First-principles data

crystal, case, theory, remark, isotropic hyperfine coupling constant of ¹⁷⁷Hf [MHz], dipolar ¹⁷⁷Hf hyperfine coupling constant T (A∥ = a_iso + 2T) [MHz]
ferroelectric orthorhombic HfO2, "defect pair of Al replacing Hf and H in an interstitial position, charge +1, spin 1/2, about C1 symmetry, nucleus: Hf with 7 O at 2.08 to 2.28 Å, 3.46 Å from the atom with the most spin", DD-PBE0 on HSE06 geometries, "a lower, rearranged state exists; the electron may be partly the host's own; the isotropic part lacks core polarization", -9.98, -0.30